DFT results

When orthorhombic RuCoNi3Al5 (space group Amm2, orthorhombic) is calculated with DFT (PBE), the cell parameter a is 2.974 Å, the lattice constant b is 4.075 Å, the length of lattice vector c is 20.38 Å, the density is 6.332 g cm⁻³, the mean NN distance is 2.499 Å and the mean nearest-neighbour (NN) distance of nickel for a coordination number of 14 is 2.688 Å.